the gas-phase dissociative electron attachment e⁻ + TiF4(py) → TiF4⁻ + pyridine (py: pyridine) was studied in ωB97M-V//ωB97X-D3(BJ) (remark: not checked against measurements), where its thermochemical threshold energy at 0 K equals -0.92 eV.

Within PBE0-D3(BJ)//ωB97X-D3(BJ), the F-loss channel forming MoCl5⁻ in DEA to gaseous MoFCl5 (remark: not checked against measurements) is found to have a thermochemical threshold energy at 0 K of -1.39 eV.